Compound; Symmetry; Functional; Remark; Formation energy [eV per atom]
LaSnSbSe6; P312; r2SCAN+D3(BJ); doubtful: it includes the strain energy of another functional's geometry; -0.7
RuRh2Zn; P4/mmm; mBEEF; -; -0.2
ordered Ta0.5Nb0.5N; Pmc21; r²SCAN; -; -0.9
BeZn2OTe2; P63mc; r²SCAN; -; -0.7